Crystal, System, Functional, Remark, Result
Zn replacing Al near the interface of an amorphous Al2O3 layer on amorphous In3GaZn2O8, "5.2 Å into the amorphous Al2O3 from interface 1, at a site bonded to 5 O", HSE06, one site in one model; this method missed its lab check, isotropic O-17 hyperfine coupling of the atom with the most spin (charge state 0) -48.7 MHz
substitutional Al on the Si site near the interface of SiO2 on the polar faces of Al0.25Ga0.75N, "3.8 Å into the amorphous SiO2 from interface 2, the N face, (000-1), of Al0.25Ga0.75N against SiO2, at a site bonded to 4 O", HSE06, one site in one model; this method missed its lab check, isotropic O-17 hyperfine coupling of the atom with the most spin (charge state 0) -33.1 MHz
interstitial O near the interface of SiO2 with GaN of either polarity, "0.8 Å into the amorphous SiO2 from interface 1, the Ga face, (0001), of GaN against SiO2, bonded to 2 Ga + 1 Si at charge +1, bonded to 1 Ga + 1 Si at charge -2", HSE06, one site in one model; the defect moves or rebonds away from this site; this method missed its lab check, isotropic O-17 hyperfine coupling of the atom with the most spin (charge state -1) -29.4 MHz